First-principles data

DFT (PBEsol) predicts that TiTaNbN3 (I4mm) (on the lattice of TiTaNbC3) has a DOS near E_F (about ±0.2 eV) of 0.473 states/eV per atom, a directionally averaged bare plasma frequency of 8.900 eV, a Drude plasma frequency for light polarized in the basal plane of 9.380 eV, an ω_p ∥ c of 7.854 eV, a direction-averaged ρλ of 5.267 10⁻¹⁶ Ω m² and an ab-plane ρ × λ of 4.809 10⁻¹⁶ Ω m².